First-principles data

compound & space group & method & total EPC strength \\
\hline
CaGeH & R-3m & linear response in PBEsol & 0.31 \\
LaRu2Ga2B & P4/mmm & linear response in PBEsol & 0.15 \\